Simulation summary

DFT-PBEsol run on PtAu₃ [Pmmm, #47] finished: volume = 16.5 Å³ per atom